Computed values

formula & case & functional & remark & result \\
\hline
5L WSe2 (AbA BcB AbA CaC AcA) & atomic planes listed from the bottom, A/B/C for anions and a/b/c for cations & rev-vdW-DF2 with spin-orbit coupling & not checked against measurements & CB edge position (0.56 of the way from the zone centre to K) vs. top vacuum level -4.075 eV; contribution of layer 1 from the bottom to the conduction band minimum 5 %; contribution of layer 2 from the bottom to the conduction band minimum 12 %; contribution of layer 3 from the bottom to the conduction band minimum 30 %; contribution of layer 4 from the bottom to the conduction band minimum 42 %; contribution of layer 5 from the bottom to the conduction band minimum 10 % \\
5-layer stack of WS2 in AbA CaC BcB CaC AbA stacking & atomic planes listed from the bottom, A/B/C for anions and a/b/c for cations & r2SCAN+rVV10 & not checked against measurements & CB edge position (0.53 of the way from the zone centre to K) vs. top vacuum level -4.128 eV; contribution of layer 1 from the bottom to the conduction band minimum 6 %; contribution of layer 2 from the bottom to the conduction band minimum 23 %; contribution of layer 3 from the bottom to the conduction band minimum 43 %; contribution of layer 4 from the bottom to the conduction band minimum 23 %; contribution of layer 5 from the bottom to the conduction band minimum 6 % \\
5-layer stack of BN in Ab Bc Ab Bc Ab stacking & atomic planes listed from the bottom, A/B/C for anions and a/b/c for cations & r2SCAN+rVV10 & not checked against measurements & CBM at M vs. vacuum (top surface) -1.174 eV; contribution of layer 1 from the bottom to the conduction band minimum 4 %; contribution of layer 2 from the bottom to the conduction band minimum 31 %; contribution of layer 3 from the bottom to the conduction band minimum 30 %; contribution of layer 4 from the bottom to the conduction band minimum 31 %; contribution of layer 5 from the bottom to the conduction band minimum 4 % \\